DFT results

Q: What does GGA-PBEsol give for a (100)-oriented CuBiO3 surface in Pnma (6.6 Å film)?
A: The surface energy σ is 0.4 J m-2.

Task: estimate the vdW-DF3-opt1 result for RbPdF6 in R-3m.
Answer: electronic density of states near the Fermi level (within about 0.2 eV) 1.320 states/eV per atom

Task: estimate the r²SCAN result for HfPd2Au in P4/mmm.
Answer: a 3.447 Å and length of lattice vector c 5.707 Å

Q: What does OFR2 give for a neutral Ce vacancy in CeN in Fm-3m (32-atom cell) (remark: doubtful: the cells may be in different spin or electronic states, so their differences needn't come from the stated change)?
A: The net μ_spin per cell is 6.831 μB.

Q: What does GGA-PBEsol give for YAlC in Cmcm?
A: The bulk modulus B0 is 107 GPa.

Task: estimate the BLYP result for a neutral Ba vacancy in NaBaHgSb in F-43m (32-atom cell, from the pure elements).
Answer: defect formation energy 3.2 eV

Task: estimate the OFR2 result for Sr4Ag6AlGaSn8 in I-42m (remark: doubtful: it includes the strain energy of another functional's geometry).
Answer: excess enthalpy over a mechanical mixture of P-4m2 Sr2Ag3AlSn4 and P-4m2 Sr2Ag3GaSn4 0.197 meV/atom

Q: What does LDA give for Pd3Cu5 in Cmmm?
A: The electronic density of states near the Fermi level (within about 0.4 eV) is 0.560 states/eV per atom.